Computed values

Within PBEsol, MnPt4Ni5(101) surface (P4/m) (9.2-Å-thick slab) is found to have a magnetic moment per atom of 0.81 μB/atom.

Within HSE06, neutral interstitial Bi (Bi_i) in Sc6BiO12 (R-3) (38-atom simulation cell) (remark: doubtful: the average over energy may be far from the value at the Fermi level itself, and can even change the other way) is found to have a mean density of states in a window of roughly ±0.4 eV centred on EF of 0.066 states/eV per atom.

Within PET-OMat-S (machine-learned potential), a neutral Al-on-Fe antisite defect (AlFe) in BaFeAl3 (Pm-3m) (vs. pure elements, 35 atoms/cell) is found to have an E_form of 2.78 eV.

Within PBEsol, a thin (100)-oriented layer of Zn2In3 (around 11 angstroms thick, outermost indium swapped out for gallium) is found to have a mean nearest-neighbour distance of 2.714 Å, a thickness between the outermost atoms of 8.849 Å and a distance from a substituted site to the nearest host atom in the film of 2.753 Å.

Within r2SCAN+rVV10, a sheet of Ge2SeTe (Pmc21) (1 layer) (remark: doubtful) is found to have a conduction band minimum below the vacuum level of 3.34 eV.

In experiments on Mg2GeO4 (Fd-3m), the longitudinal speed of sound is 8.54 km/s (spinel, polycrystal) and the transverse speed of sound is 4.9 km/s (spinel, polycrystal). Mg2GeO4 (Fd-3m) was studied in HSE06, where its longitudinal sound speed in the polycrystalline material equals 8.615 km/s, its aggregate shear-wave velocity VS equals 4.996 km/s and its Debye temperature derived from elastic moduli equals 766.3 K.

Within rev-vdW-DF2, CuAuO2 (P2_1/m) is found to have an average nearest-neighbor distance around Cu (CN = 2) of 1.885 Å.

Within r2SCAN-L, Pd3Ga (P6_3/mmc) is found to have an E_form of -0.42 eV per atom.

Within rVV10, CrCuMn2O4F4 (Immm) (remark: doubtful: the cell isn't fully relaxed) is found to have an average volume per atom of 11.0 Å³ per atom.

ScAgSe2(001) surface (P2_12_12_1) (19.6-Å-thick slab) was studied in HSE12s, where its conduction band minimum below the vacuum level equals 4.58 eV.

Ga-site Pb (PbGa) in Ca3GaO (Pm-3m) (site fraction 1/7) was studied in PBEsol, where its energy of substitution equals -0.98 eV.

Within r2SCAN+rVV10, HfTaSi(001) surface (I4/mmm) (14.5-Å-thick slab) is found to have a work function of 3.35 eV.

Cd2ZnS3 (Pmn2_1) was studied in r2SCAN+D4, where its E_form equals -0.90 eV per atom.

Pb substituting for Sn in ZnSnAsSb (Cc) (1 in 8) was studied in r2SCAN+rVV10, where its theoretical E_LUMO − E_HOMO equals 0.036 eV.

W2S5O (I4/mmm) was studied in r2SCAN, where its GH equals 46.93 GPa, its isotropic Young's modulus in the Voigt–Reuss–Hill (VRH) scheme equals 124.2 GPa, its Poisson's ratio (Voigt–Reuss–Hill average) equals 0.323, its longitudinal sound speed in the polycrystalline material equals 6.043 km/s, its aggregate shear-wave velocity VS equals 3.088 km/s and its Debye temperature derived from elastic moduli equals 362.5 K.

Within HSE12s, a neutral Ni monovacancy (VNi) (14-fold site) in IrCoNi2Al4 (I4mm) (32-atom simulation cell) is found to have a mean density of states in a window of roughly ±0.4 eV centred on EF of 0.173 states/eV per atom, a spin polarisation near the Fermi level of 17.87 %, a total magnetic moment per cell of 9.309 Bohr magnetons and a maximum site-projected spin moment of 1.689 Bohr magnetons.

A neutral N interstitial defect (N_i) in ordered Sr1.5Ca0.5Zn (P4/mmm) (24-atom simulation cell) was studied in r2SCAN+SOC, where its mean density of states in a window of roughly ±0.4 eV centred on EF equals 0.721 states/eV per atom.

Within r2SCAN, Y5Ag (P4/mmm) is found to have a mean density of states in a window of roughly ±0.4 eV centred on EF of 1.453 states/eV per atom, a GH of 20.16 GPa, an isotropic Young's modulus in the Voigt–Reuss–Hill (VRH) scheme of 52.30 GPa, a second-order elastic constant C11 of 73.32 GPa, a second-order elastic constant C12 of 24.87 GPa and a second-order elastic constant C13 of 32.89 GPa.

Within HISS, FrRbMnF6(110) surface (F-43m) (6.3-Å-thick slab) is found to have a conduction band minimum below the vacuum level of 3.39 eV.

Cu8In(100) surface (I4/mmm) (11.6-Å-thick slab) was studied in r2SCAN+D3(BJ), where its mean density of states in a window of roughly ±0.2 eV centred on EF equals 0.331 states/eV per atom.

TiSe3 (P2_1/m) was studied in r2SCAN+D3(BJ), where its average volume per atom equals 21.6 Å³ per atom.

Within vdW-DF2, the (10-10) surface of TaFeB (P-62m) (20.5 Å film) is found to have a mean density of states in a window of roughly ±0.2 eV centred on EF of 0.624 states/eV per atom.

Ge-site Ga (GaGe) (4-fold site) in La2AgCu4Ge3 (P-4m2) (site fraction 1/12) was studied in r2SCAN, where its cell parameter a equals 4.291 Å, its c-axis length equals 9.998 Å, its average distance from the dopant site to its 4 nearest neighbors equals 2.558 Å and its relative change in mean atomic volume equals 0.080 %.

A neutral Si-on-V antisite (site 1 of 5) in V12NiSi3 (Pmmm) (32-atom cell) was studied in PBEsol, where its mean density of states in a window of roughly ±0.4 eV centred on EF equals 1.046 states/eV per atom.